Calculated properties

AsGaIn≡As• centre near the interface of Al2O3 on As-terminated In0.5Ga0.5As(001), 1.3 Å into the In0.5Ga0.5As from interface 1, the upper As-terminated (001) face of In0.5Ga0.5As against Al2O3, total charge -1, reaction: As-H → bare As + H in a nearby bond / HISS (remark: one path at one site in one model; the bonds that change differ from those named; an end point may not be fully relaxed; may include a change elsewhere in the stack; more than one step, with one saddle converged; not checked against measurements) / energy of the transition state relative to the neutral passivated site alone and an electron at the conduction edge of In0.5Ga0.5As: 1.23 eV